{"compound": "monoclinic HfO2", "system": "carbon-on-oxygen substitution adjacent to an yttrium-on-hafnium substitution (C_O–Y_Hf), charge 0, spin 1/2, on the O site with 3 Hf at a mean 2.08 Å, about C1 symmetry, nucleus: Hf with 6 O at 2.07 to 2.27 Å and 1 C at 2.23 Å, 2.23 Å from the atom with the most spin", "method": "hybrid DFT (HSE06)", "remark": "the isotropic part lacks core polarization", "smallest-magnitude principal value of the ¹⁷⁷Hf hyperfine tensor [MHz]": -18.6, "¹⁷⁷Hf HFC principal value A_ii (second largest in magnitude) [MHz]": -21.4, "¹⁷⁷Hf HFC principal value A_ii (greatest in magnitude) [MHz]": -22.6}